First-principles data

A bromine vacancy in rhombohedral ordered MgBr0.5Cl1.5 [R-3m] was studied in r²SCAN+rVV10 with HSE06 band edges (remark: further charges may be stable), where its emission linewidth at 300 K for hole capture by the 0 charge state equals 0.72 eV.